With DFT (PBEsol), we obtain for HgPb3SeTe3 (Amm2) a unit-cell edge length a of 4.532 Å, a b of 12.12 Å, a c-axis length of 9.267 Å, a crystallographic density Dx of 8.377 g cm⁻³, a mean NN distance of 2.900 Å and an average bond length from Pb to its 2 closest atoms of 2.990 Å.

Calculations on SiGe (Ama2) with DFT (PBE) yield a unit-cell edge length a of 3.960 Å, a b of 11.20 Å, a c-axis length of 7.921 Å, a crystallographic density Dx of 3.808 g cm⁻³, a mean NN distance of 2.398 Å and an average bond length from Ge to its 4 closest atoms of 2.442 Å.

With r2SCAN meta-GGA, we obtain for a lithium dopant on a sodium site (site 3 of 3) in BiNa3O4 (P2/c) (1 in every 12 substituted) a unit-cell edge length a of 5.796 Å, a b of 6.648 Å, a c-axis length of 5.645 Å, a mean dopant-site bond length (CN = 6) of 2.349 Å and an atomic volume change ΔΩ/Ω0 of -1.571 %.

Calculations on TiHfC2 (P4/mmm) with DFT (PBEsol) yield a unit-cell edge length a of 3.164 Å and a c-axis length of 4.458 Å.

Calculations on an iron dopant on a niobium site in Nb2SrBaO6 (I4/mmm) (1 in every 6 substituted) with DFT-LDA yield a unit-cell edge length a of 5.653 Å, a c-axis length of 8.019 Å, a mean dopant-site bond length (CN = 6) of 2.033 Å and an atomic volume change ΔΩ/Ω0 of -0.948 %.

With DFT (PBEsol), we obtain for Nb2Cr2CN (P4mm) a unit-cell edge length a of 3.038 Å and a c-axis length of 7.217 Å.

With DFT (PBEsol), we obtain for a chlorine dopant on a sulfur site (next to 5 Pb and 1 Sn) in SnPb5S3Se3 (P1) (1 in every 6 substituted) a unit-cell edge length a of 4.278 Å, a b of 7.381 Å, a c-axis length of 11.10 Å, a mean dopant-site bond length (CN = 6) of 3.069 Å and an atomic volume change ΔΩ/Ω0 of 1.306 %.

Calculations on an antimony dopant on a tellurium site (site 2 of 4) in SnGeBi4Te8 (P-1) (1 in every 16 substituted) with r²SCAN+rVV10 yield a unit-cell edge length a of 4.366 Å, a b of 7.544 Å, a c-axis length of 14.18 Å, a mean dopant-site bond length (CN = 3) of 3.010 Å and an atomic volume change ΔΩ/Ω0 of -1.532 %.

Calculations on a manganese dopant on a titanium site in MoTiTa2C2 (P3m1) (1 in every 4 substituted) with r2SCAN meta-GGA yield a unit-cell edge length a of 3.070 Å, a c-axis length of 9.661 Å, a mean dopant-site bond length (CN = 3) of 2.115 Å and an atomic volume change ΔΩ/Ω0 of -0.788 %.

With DFT (PBEsol), we obtain for Si3C2Ge (P3m1) a unit-cell edge length a of 3.267 Å, a c-axis length of 8.893 Å, a crystallographic density Dx of 3.655 g cm⁻³, a mean NN distance of 1.946 Å and a shortest nearest-neighbor distance of 1.582 Å.

With DFT (PBE), we obtain for Ni2CoB3 (Amm2) a unit-cell edge length a of 8.964 Å, a b of 2.931 Å and a c-axis length of 7.296 Å.

With DFT (PBEsol), we obtain for Al substituting for Ge in GeCu2O4 (Fddd) (1 in 4) a unit-cell edge length a of 7.796 Å, a b of 7.797 Å, a c-axis length of 10.01 Å, a mean dopant-site bond length (CN = 4) of 1.790 Å and an atomic volume change ΔΩ/Ω0 of -0.748 %.

Calculations on AlGaInAs3 (P3m1) with r2SCAN meta-GGA yield a unit-cell edge length a of 4.111 Å and a c-axis length of 10.10 Å.

With DFT (PBEsol), we obtain for Zn4AgNi3 (Cmmm) a unit-cell edge length a of 6.101 Å, a b of 11.98 Å, a c-axis length of 2.715 Å, a crystallographic density Dx of 9.128 g cm⁻³, a mean NN distance of 2.510 Å and a shortest nearest-neighbor distance of 2.479 Å.

With PBE+D3(BJ), we obtain for GeSSe (P3m1) a unit-cell edge length a of 3.508 Å, a c-axis length of 5.821 Å, a crystallographic density Dx of 4.915 g cm⁻³, a mean NN distance of 2.479 Å and a mean layer spacing of 5.821 Å. Experimentally, GeSSe (α) has a density of 4 g/cm³.

Calculations on CuCoFe2 (Pmmm) with DFT (PBE) yield a unit-cell edge length a of 2.567 Å, a b of 3.567 Å, a c-axis length of 5.106 Å, a crystallographic density Dx of 8.316 g cm⁻³, a mean NN distance of 2.501 Å and a shortest nearest-neighbor distance of 2.466 Å.

Calculations on a gallium dopant on a silicon site in SiC (R-3m) (7.14% Ga substitution) with DFT (PBE) yield a unit-cell edge length a of 3.102 Å, a c-axis length of 16.13 Å, a mean dopant-site bond length (CN = 3) of 2.039 Å and an atomic volume change ΔΩ/Ω0 of 0.957 %.

With DFT (PBE), we obtain for a lead dopant on an indium site (site 2 of 2) in AlGaIn2Sb4 (P3m1) (1 in every 8 substituted) a unit-cell edge length a of 4.551 Å, a c-axis length of 15.01 Å, a mean dopant-site bond length (CN = 4) of 2.959 Å and an atomic volume change ΔΩ/Ω0 of 1.080 %.

With r2SCAN meta-GGA, we obtain for a silver dopant on a magnesium site in MgGeN2 (R-3m) (1 in every 7 substituted) a unit-cell edge length a of 2.974 Å, a c-axis length of 15.13 Å, a mean dopant-site bond length (CN = 6) of 2.283 Å and an atomic volume change ΔΩ/Ω0 of 2.730 %.

Calculations on InAlPAs (P3m1) with DFT (PBE) yield a unit-cell edge length a of 4.106 Å, a c-axis length of 6.800 Å, a crystallographic density Dx of 4.143 g cm⁻³, a mean NN distance of 2.499 Å and an average bond length from As to its 4 closest atoms of 2.564 Å.

With DFT (PBE), we obtain for Nb3VC2N2 (P-6m2) a unit-cell edge length a of 3.638 Å and a c-axis length of 8.611 Å.

With DFT (PBE), we obtain for a cesium dopant on a potassium site in TiNaKF6 (F-43m) (1 in every 4 substituted) a unit-cell edge length a of 8.483 Å, a mean dopant-site bond length (CN = 12) of 3.097 Å and an atomic volume change ΔΩ/Ω0 of 2.456 %.

With DFT-LDA, we obtain for Si7CGe6 (P1) a unit-cell edge length a of 3.775 Å, a b of 6.513 Å and a c-axis length of 11.31 Å.

Calculations on I substituting for Se (site 1 of 3) in NbMoSSe3 (P3m1) (1 in 12) with PBE+D3(BJ) yield a unit-cell edge length a of 3.330 Å, a c-axis length of 12.44 Å, a mean dopant-site bond length (CN = 3) of 2.726 Å and an atomic volume change ΔΩ/Ω0 of 0.625 %.